Simulation summary

formula	symmetry	method	bulk modulus K [GPa]	expt.
ScInPbI6	No. 149	LDA	20	-
RbLiTeCl6	No. 149	PET-MAD-S 1.6 (machine-learned potential)	14	-
Hf4AuN2S	No. 187	PET-OMat-S (machine-learned potential)	166	-
In3Al2AsSb4	No. 160	PET-OMAD-S (machine-learned potential)	46	-
CsMg2GaSe4	I-42m	HSE06	36	-
Mg3Hf4Zr2	No. 2	PET-OMAD-S (machine-learned potential)	66	-
YNiGe	No. 129	PBEsol	100	-
CsCl-type CsI	No. 221	PBEsol	13	bulk modulus 11.89 GPa (CsCl structure, ultrasonic)